DFT results

1. Tl3TaSe4 [P-43m]: HSE calculated least direct gap 3.92 eV
2. LiVN2 [I-42d]: HSE calculated least direct gap 2.70 eV
3. CsSrBrCl2 [P42/mcm]: r2SCAN+rVV10 calculated least direct gap 5.58 eV
4. Ag2CdSeI2 [Cmc21]: HSE06+D3 calculated least direct gap 2.13 eV, density 5.77 g/cm³, energy above competing phases 48 meV/atom
5. SnIF [Pnma]: HSE calculated least direct gap 2.82 eV
6. BaMgS2 [R-3m]: HSE calculated least direct gap 3.64 eV
7. Na4SrSI4 [P42/m]: HSE calculated least direct gap 4.35 eV
8. CsCrCl3 [C2/c]: r2SCAN+U+rVV10 calculated least direct gap 1.64 eV
9. LiLaSiO4 [Pna21]: HSE calculated least direct gap 6.43 eV
10. Tl4OF2 [I-42d]: HSE calculated least direct gap 1.97 eV
11. Mg2ZnN2 [Cc]: HSE calculated least direct gap 2.05 eV, density 4.05 g/cm³
12. BaAlBO4 [F-43m]: HSE calculated least direct gap 5.53 eV, density 4.04 g/cm³, energy above competing phases 52 meV/atom
13. MnFeF8 [Imm2]: r2SCAN+U calculated least direct gap 0.96 eV
14. NaPF6 [R-3]: HSE calculated least direct gap 10.19 eV
15. Na2S2O7 [P1]: HSE calculated least direct gap 7.08 eV, density 2.26 g/cm³, energy above competing phases 10 meV/atom [measured: Na2S2O7 (P-1): density 2.658 g/cm³]
16. La3Au3As4 [I-43d]: HSE calculated least direct gap 1.32 eV